With HSE06 hybrid DFT, we obtain for the indium gallium arsenide In2GaAs3 (I-4m2) a calculated Eg of 0.50 eV.
Calculations on In3GaSeS3 (Pm) with DFT (PBEsol) (remark: doubtful: it relaxed to a cell whose proportions differ from the given one's by over 8%) yield a harmonic average of the effective mass of holes over crystal directions of 0.407 m_e, a Hill shear modulus of 21.82 GPa, a VRH Young's modulus of 53.96 GPa, a Poisson's ratio (Voigt–Reuss–Hill average) of 0.236 and a longitudinal acoustic velocity (polycrystalline average) of 3.437 km s⁻¹.